1. amorphous Sc2O3 network, one He atom: PBE0-D3(BJ) on r2SCAN+rVV10 geometries (remark: not checked against measurements; a learned potential made the glass) solution energy at the lowest site (from the free gas, negative if bound, median over 5 cells) 0.48 eV
2. a-SiOₓ (x = 1.75, Si40O70 model), one NH3 molecule: rev-vdW-DF2 on r2SCAN+rVV10 geometries (remark: not checked against measurements; the glass is a bond-switching model) solution energy at the lowest site (from the free gas, negative if bound, median over 5 cells) -0.67 eV
3. amorphous As2Se3, one triplet O2 molecule: r2SCAN+rVV10 (remark: not checked against measurements; a learned potential made the glass; the search can miss sites where the gas takes an electron or reacts) solution energy at the lowest site (from the free gas, negative if bound, median over 5 cells) -0.18 eV, solution energy at the lowest site with zero-point energy (from the free gas, negative if bound, median over 5 cells) -0.16 eV
4. amorphous TiSi2O6, one CH4 molecule: r2SCAN+rVV10 (remark: not checked against measurements; a learned potential made the glass; in some cells counted from a lower form of the glass) solution energy at the lowest site (from the free gas, negative if bound, median over 5 cells) -0.33 eV, solution energy at the lowest site with zero-point energy (from the free gas, negative if bound, median over 5 cells) -0.27 eV
5. amorphous La2Si2O7, one H2O molecule: PBE0-D3(BJ) on r2SCAN+rVV10 geometries (remark: not checked against measurements; a learned potential made the glass; for the intact gas, which may also react with the glass; in some cells counted from a lower form of the glass, or a lower site may be missing, or the energy may include a settling of the glass) solution energy at the lowest site (from the free gas, negative if bound, median over 5 cells) -1.01 eV
6. amorphous MgAl2O4 network, one He atom: r2SCAN on r2SCAN+rVV10 geometries (remark: not checked against measurements; a learned potential made the glass) solution energy at the lowest site (from the free gas, negative if bound, median over 5 cells) 0.23 eV
7. amorphous Y2Si2O7 network, one triplet O2 molecule: r2SCAN+rVV10 (remark: not checked against measurements; a learned potential made the glass; the search can miss sites where the gas takes an electron or reacts) solution energy at the lowest site (from the free gas, negative if bound, median over 5 cells) 0.13 eV, solution energy at the lowest site with zero-point energy (from the free gas, negative if bound, median over 5 cells) 0.18 eV
8. amorphous SnO2, one Ne atom: PBE0-D3(BJ) on r2SCAN+rVV10 geometries (remark: not checked against measurements; a learned potential made the glass) solution energy at the lowest site (from the free gas, negative if bound, median over 5 cells) 0.60 eV